Simulation summary

GeS (R-3m), (0001) surface / r²SCAN+rVV10 / γ_surf: 0.14 J/m²
ZrYN₂ (#166), spin-orbit: if heavy / linear response in r²SCAN / r2SCAN e-ph coupling parameter λ (incl. SOC correction, if any): 0.46
L12 SnMg₃ / DFT-r2SCAN / ΔE_f: -0.14 eV/atom
Gd₂N (#164) / DFT-r2SCAN / ΔE_f: -1.13 eV/atom
CrNdS₃ (#62) / DFT-HSE06 (remark: 4f levels left out) / calculated band gap E_g: 1.02 eV
ZrAl₃ZnN₅ (#186) / a fit to the RPA's screening (on r²SCAN's bands) / screening wavenumber: 1.38 Å⁻¹
ordered Ge₀.₅Si₀.₅ (#166) / a model fitted to full electron-phonon transport (PBEsol, on bands fitted to HSE06's, with spin-orbit coupling) / maximum p-type power factor (direction-averaged, from a model fitted to full matrix elements): 43 μW/(cm K²)
CuGe₂P₃ (#44) / DFT-r2SCAN / compression modulus: 90 GPa; vs experiment: CuGe2P3 (E1, F-43m): bulk modulus 86.7 GPa
SnIn₃ZnP₅ (#21), temperature: 300 / DFT-HSE06 / c-axis κ_l at T = 300 K obtained by solving the BTE at the HSE06 level: 37.62 W/m-K
AlTa₃C₂ (#160) / DFT-r2SCAN / ΔE_f: -0.64 eV/atom
CrFeO₃(112̄3) (#161) / r²SCAN+U (remark: may be polar) / γ_surf: 1.85 J/m²
Al₃MnLi₃O₈ (#166) / r²SCAN+U / calculated band gap E_g: 3.27 eV
Ge₂N₃H (#147), temperature: 300 / Boltzmann equation in r²SCAN / r2SCAN average phonon linewidth-to-frequency ratio at 300 K: 20.6 %
Ru₄Ag₃Te₈Cl₃ (#31) / DFT-r2SCAN / mass density: 7.60 g/cm³ / E_compound − E_competing phases: 47 meV/atom / cohesive energy of the solid: 3.53 eV/atom
Bi₂Dy₂Nd₂O₈BrCl (#99) / DFT-r2SCAN / ΔE_f: -2.87 eV/atom
Al₆Co₅Fe₅Si₄ (#82) / DFT-PBEsol / V/N: 10.8 A^3/atom
PdNdSb₂(102) (#129) / DFT-r2SCAN / work function Φ: 4.08 eV
Tc₂Y (#62) / DFT-r2SCAN / magnetization M: 0.00 Bohr magnetons per atom
La5AsS4 (I4/mmm) / DFT-r2SCAN / λ_ep⟨(ħω)²⟩: 107 meV² / ω_log (r2SCAN, with any SOC correction): 14.6 meV
Ag₄Li₅Sb₃(101̄4) (#156) / DFT-r2SCAN / γ_surf: 0.50 J/m²
InZn₂OF₅ (#65) / r²SCAN+rVV10 / V/N: 12.1 A^3/atom
TaAu2 (P6/mmm) / r²SCAN+rVV10 / ΔE_f: -0.07 eV/atom
CoMnB₂ (#26) / DFT-r2SCAN / shear elastic modulus: 155 GPa / Young's modulus: 387 GPa
MnP-type RhSi / DFT-r2SCAN / magnetization M: 0.00 Bohr magnetons per atom